With SevenNet-l3i5 (machine-learned potential), we obtain for WRuIr2 [#40] a B_0 of 349 GPa.

Calculations on VN2S6 [#146] ((0001) in-plane biaxial strain of +0.75%) with rVV10 yield a min. optical phonon freq. at Γ (imag. as negative) of 107.7 cm^-1.

With r2SCAN+rVV10, we obtain for CsKSe [P42/mmc] (remark: doubtful: it includes the strain energy of another functional's geometry) a heat of formation of -1.24 eV per atom.

With rVV10, we obtain for BiSeBr [P63mc] a V/N of 32.2 Å³/atom.

Calculations on Ta8Al [#139] ((001) in-plane biaxial strain of -0.5%) with EAM (force field) (remark: without LO-TO splitting) yield an ω_max(Γ) of 244 cm^-1.

Calculations on TiMo3Se2Te6 [#156] with rVV10 yield a V/N of 25.6 Å³/atom.

Calculations on CuAlCOCl4 [#2] (-0.5% uniaxial deformation along [100]) with rVV10 yield a strain energy E_s of 0.035 meV/atom and a uniaxial tensile stress (negative in compression) of -0.075 GPa.

Calculations on Mg3ZnSi2S8 [#166] with PBEsol yield a CBM effective mass of 0.20 m0.

With WC, we obtain for CaIr2SiGe [#107] ((100)-plane biaxial strain: +2%, cell clamped out of plane) a density of states N(E) averaged over approximately E_F ± 0.2 eV of 0.275 states/eV per atom.

With HSE06, we obtain for LaPdMnGe2 [I-4m2] (+1% biaxial strain in the (110) plane) a min. optical phonon freq. at Γ (imag. as negative) of 79.68 cm^-1.

Calculations on VH4O2Br2 [C2/m] with LDA (remark: not the ground state) yield a calculated E_gap of 0.70 eV.

With GAM, we obtain for InBiTe2 [#166] a B_0 of 22 GPa.

Calculations on Nb3B4 [#71] (+3% shear, axes [010] and [001]) with LDA yield a density of states N(E) averaged over approximately E_F ± 0.2 eV of 0.305 states/eV per atom.

With PBEsol, we obtain for CsKNa2Te2 [#99] an elastic stiffness constant C13 of 13.56 GPa, an elastic stiffness constant C33 of 24.43 GPa, an elastic stiffness constant C44 of 6.40 GPa, a Hill-averaged Poisson ratio of 0.300, a longitudinal sound velocity v_l (polycrystalline) of 2.794 km s⁻¹ and a transverse elastic wave velocity in the polycrystal of 1.493 km s⁻¹.

Calculations on Sn3HgSeTe3 [#38] with r2SCAN yield a heat of formation of -0.24 eV per atom.

Calculations on VCdI4 [C2/m] with PBEsol+SOC yield a net magnetic moment μ of 0.50 μ_B/atom.

Calculations on InZnF3 [Pm-3m] with PET-MAD-S 1.6 (machine-learned potential) yield a min. optical phonon freq. at Γ (imag. as negative) of 36.71 cm^-1.

With r2SCAN, we obtain for Ba2La4S7O [#160] a hole effective mass (harmonic mean over directions) of 1.544 m0, a Γ-point frequency of the computational cell's topmost phonon branch of 310.5 cm^-1 and an alloy formation enthalpy from the Fd-3m parent compounds BaLa2O4 and BaLa2S4 of 25.53 meV/atom.

Calculations on Mg2SiTe4 [#121] with GLLB-SC yield a CBM effective mass of 0.67 m0.

With r2SCAN+D3(BJ), we obtain for In5Ga2Sb3As4 [#160] (-3.6% uniaxial deformation along [0001]) a V/N of 28.6 Å³/atom.

With PET-OMat-S (machine-learned potential), we obtain for W2CoIrNi2Si6 [#42] a V/N of 14.6 Å³/atom.

Calculations on CaMg3SnN4 [Cm] with r2SCAN yield a V/N of 13.8 Å³/atom.

Calculations on Ba2Zn3 [#12] with PBEsol yield a V/N of 27.9 Å³/atom.

Calculations on Hf2ZnN [#194] (external pressure of 1.5 GPa) with PBEsol yield a min. optical phonon freq. at Γ (imag. as negative) of 48.47 cm^-1.